Within PBEsol, Zr3CaSrO8 in Cm is found to have a static dielectric constant of 16.9.

Al6InBN8 in P3m1 was studied in PBEsol, where its static dielectric constant equals 14.7.

HgCa2O3 in Immm was studied in r2SCAN+D3(BJ), where its static dielectric constant equals 19.5.

Mg3BeS2Te2 in R3m was studied in r²SCAN, where its static dielectric constant equals 7.5.

η-UO3 ([100]–[010] shear strain: +3.6%) was studied in PBEsol, where its static dielectric constant equals 27.4.

Within PBEsol, NaNCO in R3m is found to have a static dielectric constant of 4.4.

La2CaGeO6 in R-3 was studied in PBEsol, where its static dielectric constant equals 26.5.

IrKTe2 in P-3m1 was studied in PBEsol (remark: doubtful), where its static dielectric constant equals 14.2.

Within PBEsol, ZnMgO2 in C2/m is found to have a static dielectric constant of 16.2.

Within r2SCAN+D3(BJ)-ATM, 4H-GeC (uniaxially strained by -4.5% along [0001]) is found to have a static dielectric constant of 10.3.

Within r²SCAN, HfLi2F6 in P-31m is found to have a static dielectric constant of 8.5.

Within PBEsol, RbAuSe in Cmcm (+1% biaxial strain in the (001) plane) is found to have a static dielectric constant of 8.7.

Within PBEsol, CaC2 in I4/mmm (+4.5% biaxial strain in the (001) plane) is found to have a static dielectric constant of 13.9.

Within PBEsol, SnTiBa2O6 in Fm-3m is found to have a static dielectric constant of 31.0.

Within GAM, rock-salt TlCl (+2% (110) biaxial strain, out-of-plane dimension fixed) is found to have a static dielectric constant of 25.1. Experimentally, unstrained TlCl (cubic, Pm-3m) has a static permittivity of 32.7.

ZnMgSSe in Pm (-1.6% (001) biaxial strain) was studied in PBEsol, where its static dielectric constant equals 8.2.

Rb3RhH6 in Fm-3m was studied in PBEsol, where its static dielectric constant equals 8.2.

Within PBEsol, TlKO in C2/m (uniaxially strained by -2.4% along [010]) is found to have a static dielectric constant of 10.1.

cubic TiCs2I6 was studied in PBEsol (remark: doubtful), where its static dielectric constant equals 11.8.

InSc2GaN4 in P2/m was studied in PBEsol, where its static dielectric constant equals 64.7.

TiSiC2 in P63mc was studied in PBEsol (remark: doubtful), where its static dielectric constant equals 24.4.

Within PBEsol, CdInCsCl6 in P312 is found to have a static dielectric constant of 6.5.

Within r²SCAN, UCs2O4 in Cmmm is found to have a static dielectric constant of 7.8.

HgBa2Se2F2 in P-4m2 was studied in PBEsol (remark: doubtful), where its static dielectric constant equals 15.1.

Al2GaScO6 in P-3m1 was studied in PBEsol, where its static dielectric constant equals 14.6.

Within PBEsol, SiO2 in Ia-3d is found to have a static dielectric constant of 3.6. In experiments on SiO2 (amorphous, fused quartz), the static permittivity is 3.9 (at 1 MHz).

beta-CdUO4 was studied in r²SCAN, where its static dielectric constant equals 14.1.

LiNaFr2S2 in P-4m2 was studied in PBEsol, where its static dielectric constant equals 12.1.

Ga2AlAsN2 in C2221 was studied in r²SCAN, where its static dielectric constant equals 12.7.

Within r²SCAN, LaScSe3 in P21/m (remark: doubtful) is found to have a static dielectric constant of 21.3.

AlIrZrCa in F-43m was studied in PBEsol (remark: doubtful), where its static dielectric constant equals 40.5.

SrAuAgO2 in C2/c was studied in PBEsol, where its static dielectric constant equals 12.5.